Within r2SCAN, Sr8AuGa2 (space group Cm, no. 8) is found to have a volume of 42.0 Å^3/atom. Zr3Ag (space group Pm-3n, no. 223) was studied in r2SCAN, where its Re(ε) at 633 nm equals -13 and its imaginary permittivity ε″ at 633 nm equals 23.